Calculated properties

Q: What does OFR2 give for a substitutional copper impurity at the rhodium site (Cu_Rh) in tetragonal Rh2Pd in No. 139 (1 of 18 replaced)?
A: The DOS near EF (about ±0.4 eV) is 1.592 states/eV per atom.

Q: What does HSE06 hybrid DFT give for the (100) surface of LaY2Sc2 in P4/mbm (9.1 Å film) (remark: doubtful: it includes the strain energy of another functional's geometry)?
A: The specific surface energy is 0.95 J/m².

Q: What does PBE0 give for a substitutional silicon impurity at the oxygen site (Si_O) (6-fold site) in trigonal Ba3SrNb2O9 in No. 164 (1 of 18 replaced) (remark: doubtful)?
A: The calculated largest gap near EF is 1.112 eV, the total magnetic moment per cell is 0.500 Bohr magnetons and the highest spin magnetic moment among all atomic sites is 0.121 Bohr magnetons.

Q: What does r²SCAN+D3(BJ) give for a nanosheet of monoclinic SbS2 in No. 12 (layer count 2) (remark: doubtful)?
A: The E_vac − E_CBM is 3.79 eV.

Task: estimate the HSE06+D3(BJ) result for monoclinic PtS2O8 in No. 12.
Answer: calculated largest gap near EF 3.633 eV and calculated occupied-unoccupied gap 3.633 eV

Q: What does DFT (PBEsol) give for monoclinic Cu2GeTe3 in No. 8?
A: The atomic volume is 26.2 A^3/atom.

Q: What does r²SCAN+SOC give for a substitutional lithium impurity at the palladium site (Li_Pd) (next to 3 In and 9 Pd) in trigonal Pd2CuIn in No. 156 (12.5% Li substitution)?
A: The DOS near EF (about ±0.4 eV) is 0.454 states/eV per atom.

Q: What does r²SCAN+SOC give for a (010)-oriented monoclinic GaAlNSb surface in No. 9 (t_film = 11.2 Å) (remark: doubtful: it includes the strain energy of another functional's geometry)?
A: The specific surface energy is 0.60 J/m².

Q: What does r²SCAN+SOC give for a substitutional mercury impurity at the zinc site (Hg_Zn) in monoclinic Ba3Zn2Sn2 in No. 12 (1 of 8 replaced)?
A: The DOS near EF (about ±0.4 eV) is 0.549 states/eV per atom.

Task: estimate the DFT (PBEsol) result for tetragonal InGaWO6 in No. 113.
Answer: electron band mass 0.60 m_0

Task: estimate the DFT-LDA result for a substitutional tungsten impurity at the vanadium site (W_V) in L12 VRh3 (1 of 8 replaced) (remark: doubtful: it includes the strain energy of another functional's geometry).
Answer: substitution energy E_sub 0.49 eV

Q: What does DFT-LDA give for CsZnBr3 in C2/m (remark: doubtful: it relaxed to a cell whose proportions differ from the given one's by over 8%)?
A: The lowest optical phonon frequency at Γ (imaginary shown as negative) is 24.12 cm^-1.

Task: estimate the HISS result for a (110)-oriented tetragonal Sr3BeN2O surface in No. 123 (t_film = 13.2 Å).
Answer: calculated smallest valence-to-conduction band gap at the same k-point 2.261 eV

Task: estimate the r2SCAN meta-GGA result for Ca4Ir4RuAu3 in P2/m.
Answer: average nearest-neighbor distance around Au (CN = 12) 2.962 Å and average nearest-neighbor distance around Ru (CN = 12) 2.918 Å

Task: estimate the DFT (PBEsol) result for a (100)-oriented tetragonal LiSrBi surface in No. 129 (t_film = 9.6 Å).
Answer: E_vac − E_CBM 3.00 eV

Task: estimate the DD-r²SCANH result for a substitutional lead impurity at the aluminum site (Pb_Al) (site 1 of 5) in trigonal InAl5AsSb5 in No. 156 (1 of 20 replaced).
Answer: calculated occupied-unoccupied gap 0.000 eV

Q: What does DFT (PBEsol) give for ScTaGa in P4/nmm?
A: The DOS near EF (about ±0.2 eV) is 0.592 states/eV per atom.

Q: What does HISS give for BaZn2Sb2 in I4/mmm?
A: The DOS near EF (about ±0.4 eV) is 0.066 states/eV per atom.

Task: estimate the BEEF-vdW result for a substitutional tin impurity at the gallium site (Sn_Ga) (4-fold site) in orthorhombic Sr2Rh4ZnGa3 in No. 21 (1 of 9 replaced).
Answer: DOS near EF (about ±0.4 eV) 0.397 states/eV per atom

Q: What does r2SCAN meta-GGA give for the (10-10) surface of Sc3Ru2PdIn3 in P-62m (6.6 Å film)?
A: The specific surface energy is 1.50 J/m².

Q: What does r2SCAN meta-GGA give for neutral titanium on the palladium site (Ti_Pd) in tetragonal Ti2Pd2GaBi in No. 122 (24-atom supercell) (remark: doubtful: the moment doesn't fit the electron count, so bands are partly filled on this k-mesh)?
A: The calculated occupied-unoccupied gap is 0.000 eV.

Q: What does vdW-DF-cx give for a (100)-oriented tetragonal Pd3Ni surface in No. 139 (t_film = 5.7 Å) (remark: doubtful: it includes the strain energy of another functional's geometry)?
A: The specific surface energy is 2.22 J/m².

Task: estimate the MS2 result for tetragonal Al2GeTe in No. 122 (remark: doubtful: it includes the strain energy of another functional's geometry).
Answer: heat of formation -0.25 eV/atom

Task: estimate the SG4 result for Sn3Ge3Se2S2Te2 in Cm (remark: doubtful: it includes the strain energy of another functional's geometry).
Answer: heat of formation -0.28 eV/atom